Computed values

* Cl2GeY2 (R-3m): HSE06+D3 calculated smallest direct gap 1.105 eV
* BrCs(11-20) surface (P63/mmc), 12.4 Å film: WC electron affinity 1.3 eV
* AsMgRu (P4/nmm), Mn atom occupying a Ru lattice site, 1 in 8: PBEsol substitution energy 0.3 eV
* Pt4Si4Ti3 (C2/m), Sn atom occupying a Si lattice site (next to 6 Pt and 3 Ti), 1 in 12: r2SCAN density of states within about 0.4 eV of the Fermi level 0.499 states/eV per atom
* Ag2Te3S (Cc), (010) surface, 6.0 Å film: BEEF-vdW work function 4.8 eV
* Al5PtTi (P4/mmm), Ge atom occupying an Al lattice site (12-fold site), 1 in 20: r2SCAN substitution energy 0.8 eV
* W3MoC4, (100) film, about 7 Å thick ({11-20} on the underlying hexagonal axes), with V for the outermost Mo: LDA (remark: doubtful) density of states within about 0.2 eV of the Fermi level 0.508 states/eV per atom
* Ga4S2SeTe (Pm), sheet, 2 layers: HISS calculated band gap 2.4 eV
* BaRhPtIn2 (P4/nmm): HSE06 calculated band gap 0.0 eV
* MgC2 (P42/mnm), Be substituting for Mg, 25% Be: HSE06 (remark: doubtful: the cell's symmetry or starting geometry may have kept it from a lower structure) lattice constant a 3.814 Å, lattice constant c 4.923 Å, mean distance from the doped site to its 2 nearest neighbours 1.966 Å, change in volume per atom -6.437 %
* SrMoGeO5 (C2/c): r2SCAN largest spin moment on one atom 1.206 μB
* S2Sn (R-3m), Y atom occupying a Sn lattice site (site 1 of 2), 1 in 12: HSE06 calculated widest gap near the Fermi level 1.955 eV, calculated gap between filled and empty levels 0.000 eV; vs measured: undoped S2Sn (2H): band gap 2.18 eV